Calculated properties

At the DFT-r2SCAN level, an In atom (bonded to 5 O; 3.89 Å from the defect) at an O vacancy (charge 0; the missing O was bonded to 1 In, 1 Ga and 2 Zn; nearest metals Ga at 1.6 Å, In at 1.7 Å, Zn at 2.4 Å, Zn at 2.5 Å and Zn at 3.5 Å) in amorphous indium gallium zinc oxide with an atomic ratio of In:Ga:Zn = 4:1:1 (remark: not checked against measurements; a learned potential made the glass; with the core hole its sign may differ) shows an initial-state In 1s binding energy relative to the average for indium in the defect-free film of -0.07 eV and an In 1s binding energy shift in the initial-state approximation, relative to the same atom without the defect of 0.09 eV.

According to DFT-r2SCAN, an In atom (bonded to 6 O; 3.51 Å from the defect) at an O vacancy holding two H (charge 0; as two H on metals; the missing O was bonded to 2 In and 1 Ga; nearest metals Ga at 1.9 Å, In at 2.0 Å, In at 2.5 Å, Zn at 3.1 Å and Ga at 3.4 Å) in amorphous InGaZnO4 (cooled at 3 K/ps) (remark: not checked against measurements; a learned potential made the glass; with the core hole its sign may differ) has an initial-state In 1s binding energy relative to the average for indium in the defect-free film of -0.09 eV and an In 1s binding energy shift in the initial-state approximation, relative to the same atom without the defect of 0.03 eV.

At the DFT-r2SCAN level, an In atom (bonded to 6 O; to 5 O without the defect; 2.78 Å from the defect) at an O vacancy holding two H (charge +2; as one H on metal and a hydroxyl; the missing O was bonded to 4 In; nearest metals In at 2.0 Å, In at 2.1 Å, In at 2.4 Å, In at 2.6 Å and In at 3.5 Å) in amorphous InZnO_x (In/Zn = 1/1) (remark: not checked against measurements; a learned potential made the glass; without the cell's charged background, about 0.2 eV higher per unit of positive charge; with the core hole its sign may differ) shows an initial-state In 1s binding energy relative to the average for indium in the defect-free film of 0.05 eV and an In 1s binding energy shift in the initial-state approximation, relative to the same atom without the defect of 0.19 eV.

At the DFT-r2SCAN level, an In atom (bonded to 6 O; 3.62 Å from the defect) at an O vacancy holding one H (charge +1; as H on metal; the missing O was bonded to 3 In and 1 Ga; nearest metals Ga at 1.8 Å, In at 2.3 Å, In at 2.4 Å, In at 2.8 Å and In at 3.7 Å) in amorphous InGaO_x (In/Ga = 3/1) (remark: not checked against measurements; a learned potential made the glass; without the cell's charged background, about 0.2 eV higher per unit of positive charge; with the core hole its sign may differ) shows an initial-state In 1s binding energy relative to the average for indium in the defect-free film of 0.14 eV and an In 1s binding energy shift in the initial-state approximation, relative to the same atom without the defect of 0.07 eV.

At the DFT-r2SCAN level, an In atom (bonded to 5 O; 2.92 Å from the defect) at an O vacancy (charge +2; the missing O was bonded to 3 In; nearest metals In at 2.1 Å, In at 2.3 Å, In at 2.5 Å, In at 2.9 Å and In at 3.4 Å) in amorphous In-Ga-Zn oxide (In:Ga:Zn = 10:1:1) (remark: not checked against measurements; a learned potential made the glass; without the cell's charged background, about 0.2 eV higher per unit of positive charge; with the core hole its sign may differ) shows an initial-state In 1s binding energy relative to the average for indium in the defect-free film of -0.12 eV and an In 1s binding energy shift in the initial-state approximation, relative to the same atom without the defect of -0.23 eV.

At the DFT-r2SCAN level, an In atom (bonded to 6 O; 2.87 Å from the defect) at interstitial H (charge -1; as a hydroxyl; nearest metals In at 2.9 Å, In at 2.9 Å, In at 2.9 Å, In at 3.0 Å and In at 3.0 Å) in amorphous In2O3 (remark: not checked against measurements; a learned potential made the glass; it may ionize in a larger cell; metals trap two of the electrons, and in HSE06 such forms are almost never as stable as charge +1; includes a lasting rearrangement of the glass; without the cell's charged background, about 0.2 eV higher per unit of positive charge; with the core hole its sign may differ) shows an initial-state In 1s binding energy relative to the average for indium in the defect-free film of 0.25 eV and an In 1s binding energy shift in the initial-state approximation, relative to the same atom without the defect of 0.13 eV.

According to DFT-r2SCAN, an In atom (bonded to 5 O; 3.91 Å from the defect) at an O vacancy holding one H (charge +1; as H on metal; the missing O was bonded to 2 In and 1 Ga; nearest metals In at 2.0 Å, In at 2.4 Å, Ga at 2.4 Å, Ga at 3.2 Å and Zn at 3.5 Å) in amorphous indium gallium zinc oxide with an atomic ratio of In:Ga:Zn = 3:1:2 (remark: not checked against measurements; a learned potential made the glass; without the cell's charged background, about 0.2 eV higher per unit of positive charge; with the core hole its sign may differ) has an initial-state In 1s binding energy relative to the average for indium in the defect-free film of 0.41 eV and an In 1s binding energy shift in the initial-state approximation, relative to the same atom without the defect of -0.05 eV.

According to DFT-r2SCAN, an In atom (bonded to 5 O; 2.99 Å from the defect) at an O vacancy (charge +2; the missing O was bonded to 2 In and 1 Ga; nearest metals In at 2.2 Å, Ga at 2.3 Å, In at 2.6 Å, In at 3.0 Å and Ga at 3.4 Å) in amorphous indium gallium zinc oxide with an atomic ratio of In:Ga:Zn = 3:2:1 (remark: not checked against measurements; a learned potential made the glass; without the cell's charged background, about 0.2 eV higher per unit of positive charge; with the core hole its sign may differ) has an initial-state In 1s binding energy relative to the average for indium in the defect-free film of 0.17 eV and an In 1s binding energy shift in the initial-state approximation, relative to the same atom without the defect of -0.08 eV.

According to DFT-r2SCAN, an In atom (bonded to 5 O; to 6 O without the defect; 3.92 Å from the defect) at an O vacancy (charge +2; the missing O was bonded to 1 In and 2 Ga; nearest metals In at 2.1 Å, Ga at 2.2 Å, Ga at 2.3 Å, Ga at 2.7 Å and Ga at 3.2 Å) in amorphous InGaO_x (In/Ga = 1/1) (remark: not checked against measurements; a learned potential made the glass; includes a lasting rearrangement of the glass; without the cell's charged background, about 0.2 eV higher per unit of positive charge; with the core hole its sign may differ) has an initial-state In 1s binding energy relative to the average for indium in the defect-free film of 0.55 eV and an In 1s binding energy shift in the initial-state approximation, relative to the same atom without the defect of 0.19 eV.

At the DFT-r2SCAN level, an In atom (bonded to 7 O; 3.89 Å from the defect) at an O vacancy holding two H (charge 0; as two H on metals; the missing O was bonded to 1 In and 3 Zn; nearest metals Zn at 1.9 Å, Zn at 1.9 Å, In at 2.1 Å, Zn at 2.2 Å and In at 3.6 Å) in amorphous indium gallium zinc oxide with an atomic ratio of In:Ga:Zn = 5:1:6 (remark: not checked against measurements; a learned potential made the glass; with the core hole its sign may differ) shows an initial-state In 1s binding energy relative to the average for indium in the defect-free film of 0.05 eV and an In 1s binding energy shift in the initial-state approximation, relative to the same atom without the defect of 0.03 eV.

At the DFT-r2SCAN level, an In atom (bonded to 5 O; to 6 O without the defect; 2.49 Å from the defect) at interstitial H (charge +1; as a hydroxyl; nearest metals In at 2.5 Å, In at 2.6 Å, Ga at 2.6 Å, In at 2.6 Å and In at 2.7 Å) in amorphous In-Ga oxide (In:Ga = 2:1) (remark: not checked against measurements; a learned potential made the glass; without the cell's charged background, about 0.2 eV higher per unit of positive charge; with the core hole its sign may differ) shows an initial-state In 1s binding energy relative to the average for indium in the defect-free film of 0.20 eV and an In 1s binding energy shift in the initial-state approximation, relative to the same atom without the defect of 0.34 eV.

According to DFT-r2SCAN, an In atom (bonded to 5 O and 1 H; to 6 O without the defect; 2.09 Å from the defect) at an O vacancy holding two H (charge +2; as one H on metal and a hydroxyl; the missing O was bonded to 3 In and 1 Zn; nearest metals In at 2.0 Å, Zn at 2.1 Å, In at 2.3 Å, In at 2.7 Å and Ga at 3.1 Å) in amorphous indium gallium zinc oxide with an atomic ratio of In:Ga:Zn = 4:2:3 (remark: not checked against measurements; a learned potential made the glass; without the cell's charged background, about 0.2 eV higher per unit of positive charge; with the core hole its sign may differ) has an initial-state In 1s binding energy relative to the average for indium in the defect-free film of 0.30 eV and an In 1s binding energy shift in the initial-state approximation, relative to the same atom without the defect of 0.27 eV.

According to DFT-r2SCAN, an In atom (bonded to 5 O; 3.26 Å from the defect) at interstitial H (charge -1; as a hydroxyl; nearest metals In at 2.5 Å, Zn at 2.6 Å, In at 2.7 Å, In at 2.9 Å and In at 2.9 Å) in amorphous InZnO_x (In/Zn = 2/1) (remark: not checked against measurements; a learned potential made the glass; it may ionize in a larger cell; metals trap two of the electrons, and in HSE06 such forms are almost never as stable as charge +1; includes a lasting rearrangement of the glass; without the cell's charged background, about 0.2 eV higher per unit of positive charge; with the core hole its sign may differ) has an initial-state In 1s binding energy relative to the average for indium in the defect-free film of -0.15 eV and an In 1s binding energy shift in the initial-state approximation, relative to the same atom without the defect of -0.14 eV.

According to DFT-r2SCAN, an In atom (bonded to 5 O; 3.09 Å from the defect) at interstitial H (charge +1; as a hydroxyl; nearest metals Zn at 2.4 Å, In at 2.6 Å, Ga at 2.6 Å, In at 2.8 Å and In at 3.1 Å) in amorphous indium gallium zinc oxide with an atomic ratio of In:Ga:Zn = 5:1:3 (remark: not checked against measurements; a learned potential made the glass; without the cell's charged background, about 0.2 eV higher per unit of positive charge; with the core hole its sign may differ) has an initial-state In 1s binding energy relative to the average for indium in the defect-free film of 0.35 eV and an In 1s binding energy shift in the initial-state approximation, relative to the same atom without the defect of 0.20 eV.

According to DFT-r2SCAN, an In atom (bonded to 5 O; 3.00 Å from the defect) at interstitial H (charge -1; as a hydroxyl; nearest metals In at 2.7 Å, In at 2.7 Å, In at 2.9 Å, In at 3.0 Å and Ga at 3.0 Å) in amorphous indium gallium zinc oxide with an atomic ratio of In:Ga:Zn = 3:1:1 (remark: not checked against measurements; a learned potential made the glass; metals trap two of the electrons, and in HSE06 such forms are almost never as stable as charge +1; without the cell's charged background, about 0.2 eV higher per unit of positive charge; with the core hole its sign may differ) has an initial-state In 1s binding energy relative to the average for indium in the defect-free film of 0.30 eV and an In 1s binding energy shift in the initial-state approximation, relative to the same atom without the defect of 0.06 eV.